{"compound": "surface reaction TaF5* + AlI3* ⟶ AlFI3* + TaF4* on the Al-terminated Al3Ta(110) slab", "method": "rev-vdW-DF2", "remark": "this method puts whole depositions too far uphill; an adsorbate has partly split", "reaction energy E_rxn, non-interacting separate adsorbates [eV]": 0.29}